## NbP in I4_1md, freestanding (112) thin film (t = 0.66 nm), 6 atomic layers thick, different top and bottom surfaces, ordered adsorption of O (3.4 atoms/nm²) on the Nb-terminated top only, conduction along [11-1] at 300 K
PBEsol + non-self-consistent spin-orbit coupling on rescaled r2SCAN geometries results
remark: not checked against measurements; for the clean film: functionals differ widely on its moments
ratio to the clean film's ballistic conductance (along the same crystal direction): 0.679